Simulation summary

crystal & space group & functional & average La-site bond length (6 nearest neighbors) [angstrom] \\
\hline
barium lanthanum tantalum oxide Ba$_{2}$LaTaO$_{6}$ & C2/m & PBEsol & 2.369 \\